r2SCAN run on Li, (11-20) film, about 8 Å thick, with Ag for the outermost Li finished: work function = 3.98 eV
PBE run on NbP (niobium phosphide) (P-6m2), (11-20)-oriented surface, 8.3 Å film finished: work function = 4.04 eV
r2SCAN+rVV10 run on TiTaRu2 (P4/mmm), (110) surface, 4.3 Å film finished: work function = 4.47 eV
PBE run on RhO2 (P42/mnm), (001) surface, 9.3 Å film finished: work function = 5.49 eV
r2SCAN run on Sb4AsTe4Br, Mg replacing Sb (site 4 of 4) in a sheet, 25% Mg (remark: doubtful) finished: work function = 5.40 eV
optB88-vdW run on IrPtSi2, (100) slab, about 7 Å thick (on the ordered crystal's own axes) finished: work function = 5.12 eV
PBEsol run on PtNiGe2 (P21/m), (010) surface, 3.6 Å film finished: work function = 4.95 eV
PBEsol run on (001)-oriented Ta3Ge4Si2 surface (C222), 20.0 Å film finished: work function = 4.41 eV